Task: estimate the r2SCAN meta-GGA result for a suspended 0.59 nm diameter [100]-oriented nanowire of triniobium aluminide (Pm-3n) (8 atoms per unit cell, composition Al2Nb6, competing magnetic state with local moments up to 0.28 μ_B summing to 0.26 μ_B) (remark: not checked against measurements; magnetic here, unlike the bulk, perhaps spuriously; functionals differ widely on its moments; another spin state competes).
Answer: G_ball/A (300 K, transport along the wire) 0.893 ×10¹⁵ S/m²

Task: estimate the r2SCAN meta-GGA result for S on Si's site next to interstitial N in diamond cubic Si (Fd-3m) (charge 0, Cs symmetry, local vibrational mode: the 2nd highest of 3) (remark: a nearby empty level may soften the modes too much; may depend on the cell's size and k-points).
Answer: change in harmonic vibrational frequency on ¹⁵N labelling of the ¹⁴N atom of the defect -13.1 1/cm and ²⁸Si→³⁰Si isotope shift of the harmonic frequency for one Si atom 1.74 Å from the defect's N -6.9 1/cm